## a free-standing (111) film of 5 cation layers cut from cubic (Fm-3m) HfO2, bare, held to its symmetry
r2SCAN+rVV10 results
remark: not checked against measurements; keeps its phase only while its symmetry is held
ECN of cation layer 1 from each surface, averaged over the two sides: 7.0
ECN of cation layer 2 from each surface, averaged over the two sides: 8.0
ECN of cation layer 3 from each surface, averaged over the two sides: 8.0

## freestanding (001)-oriented ZrO2 thin film 4 cation layers thick, cut from the ferroelectric orthorhombic Pca2_1 phase, polar direction [001], H2O taken up on top and bottom (2 each per 27 Å² cell), faces identified by the polarization of the freshly cut slab
r2SCAN+rVV10 results
remark: not checked against measurements; the film left that phase as it relaxed, and what it became depends on the search
layer-resolved ECoN, cation layer 1 from the positive (P+) polar surface: 6.7
layer-resolved ECoN, cation layer 2 from the positive (P+) polar surface: 6.7
layer-resolved ECoN, cation layer 3 from the positive (P+) polar surface: 6.6
layer-resolved ECoN, cation layer 4 from the positive (P+) polar surface: 6.7

## freestanding (110)-oriented Hf0.5Zr0.5O2 thin film 8 cation layers thick, cut from the ferroelectric orthorhombic Pca2_1 phase, polar axis [001], Hf planes alternating with Zr planes, O → 2 F substitution at a coverage of 1 per 37 Å² on each surface
r2SCAN+rVV10 results
remark: not checked against measurements
ECN of cation layer 1 from each surface, averaged over the two sides: 5.8
ECN of cation layer 2 from each surface, averaged over the two sides: 6.5
ECN of cation layer 3 from each surface, averaged over the two sides: 6.8
ECN of cation layer 4 from each surface, averaged over the two sides: 6.75